DFT results

Co6PtNi (space group C2/m), +1.2% uniaxial strain along [100] by HSE06 hybrid DFT => net magnetic moment μ 1.62 μB per atom
Al3 Co1 Pt1 Ru1 (space group P4mm, No. 99), ε_biax = -3% in the (001) plane by DFT (PBEsol) => net magnetic moment μ 0.03 μB per atom
Al1 Fe1 O4 (space group P21/c, No. 14) by BEEF-vdW (remark: not the ground state) => net magnetic moment μ 0.50 μB per atom
Cr2 N5 Nb2 V1 (space group P1, No. 1), ordered, space group Cm by r2SCAN meta-GGA => net magnetic moment μ 0.64 μB per atom
B2 Fe5 Pb1 (space group I4/mcm, No. 140) by r2SCAN meta-GGA => net magnetic moment μ 1.37 μB per atom
Mn2AlB2 MAB phase (space group Cmmm) by PBEsol+SOC => net magnetic moment μ 0.13 μB per atom
Fe2 In1 Si1 (space group P4/mmm, No. 123) by r2SCAN meta-GGA (remark: doubtful: it relaxed to a cell whose proportions differ from the given one's by over 8%) => net magnetic moment μ 0.94 μB per atom
Co3 Ge2 Si1 (space group P-3m1, No. 164) by MS1 => net magnetic moment μ 0.45 μB per atom
Al2 Fe6 O1 (space group Fm-3m, No. 225), parallel spins by DFT-LDA => net magnetic moment μ 0.60 μB per atom
CoFe8Ni3 (space group P2/m) by DFT (PBEsol) => net magnetic moment μ 2.05 μB per atom
Al1 Co2 Hf1 (space group P4/mmm, No. 123) by r2SCAN meta-GGA => net magnetic moment μ 0.27 μB per atom; vs expt.: Al1 Co2 Hf1 (Heusler): saturation moment per atom 0.205 μB
Fe2 Hg1 Pd12 Zn1 (space group I4/mmm, No. 139), alternating spin-up and spin-down (101) planes by r2SCAN meta-GGA => net magnetic moment μ 0.00 μB per atom
Mn1 S4 Ti1 V1 (space group Cm, No. 8) by N12 => net magnetic moment μ 0.33 μB per atom
C6 Cr1 Nb2 Ta3 (space group P3m1, No. 156), uniaxial [1-100] strain of -4.5%, laterally clamped by MS-PBEl => net magnetic moment μ 0.17 μB per atom
Co1 Cu1 Lu2 O6 (space group R-3, No. 148), lattice parameters set to La2CoCuO6 values by v2-sregTM => net magnetic moment μ 0.20 μB per atom
FeTlO3 (space group R-3), +1.5% shear strain between [1-100] and [11-20] by DFT (PBEsol) => net magnetic moment μ 0.00 μB per atom
FeVO4 (space group Cmmm) by rSCAN (remark: doubtful: the run may have ended in a false, metastable or unconverged electronic or spin state) => net magnetic moment μ 0.35 μB per atom
Ag1 Cu5 Ti2 W2 (space group P4mm, No. 99) by DFT (PBEsol) => net magnetic moment μ 0.04 μB per atom
La2 Mn1 Ni3 Si4 (space group P-4m2, No. 115), lattice parameters set to La2Ni3MnGe4 values by AM05 => net magnetic moment μ 0.27 μB per atom
Ir7Co (space group I4/mmm) by r2SCAN meta-GGA => net magnetic moment μ 0.00 μB per atom
Al2 Co2 Ga2 Mn1 (space group F222, No. 22) by DFT (PBEsol) => net magnetic moment μ 0.22 μB per atom
In3 Pu1 (space group P4/mmm, No. 123) by DFT-LDA (remark: not the ground state) => net magnetic moment μ 0.00 μB per atom
manganese monoselenide (space group R-3m, No. 166) by r2SCAN meta-GGA => net magnetic moment μ 0.00 μB per atom
Hf2VS2Se4 (space group Cm), -1% biaxial strain in the (001) plane by vdW-DF2 => net magnetic moment μ 0.12 μB per atom
Hf1 Te6 Ti1 V1 (space group P3m1, No. 156), ε_biax = -1.6% in the (0001) plane by DFT-LDA => net magnetic moment μ 0.13 μB per atom
Co2 Ga2 Hf1 Ir2 Ti1 (space group P-4m2, No. 115) by HISS => net magnetic moment μ 0.25 μB per atom
Co4 Cu3 (space group I4/mmm, No. 139), -2% strain applied along the [100] axis by r2SCAN meta-GGA => net magnetic moment μ 1.00 μB per atom
Al1 Co6 (space group R-3, No. 148), under 3 GPa pressure by DFT (PBEsol) => net magnetic moment μ 1.29 μB per atom
BaCu3O4 (space group Cmmm), -2.25% uniaxial strain along [100] by OFR2 (remark: doubtful) => net magnetic moment μ 0.00 μB per atom
Bi1 Sb1 U1 (space group P4/nmm, No. 129) by DFT (PBEsol) => net magnetic moment μ 0.00 μB per atom
Mn1 Pt7 Si2 (space group I4/mmm, No. 139), uniaxial [001] strain of -3%, laterally clamped by r2SCAN meta-GGA => net magnetic moment μ 0.45 μB per atom
Cl6 K1 Mn1 Na1 (space group C2, No. 5), up-up-down spin configuration by PBEsol+U => net magnetic moment μ 0.11 μB per atom